First-principles data

We ran DFT-r2SCAN on monoclinic titanium(IV) sulfide in P2_1/c, no. 14 and found that its calculated direct gap Eg,dir is 0.596 eV.
We ran revM11 on monoclinic ordered In1.5Ga0.5NAs in Cm, no. 8 (+1% biaxial strain in the (010) plane) and found that its calculated direct gap Eg,dir is 4.026 eV.
When monoclinic GeIBr2 in C2/m, no. 12 is calculated with r2SCAN+rVV10, the calculated direct gap Eg,dir is 2.577 eV.
When trigonal Sn6STe5 in P-3m1, no. 164 (on the lattice of Pb6STe5) is calculated with HISS+SOC, the calculated direct gap Eg,dir is 0.306 eV.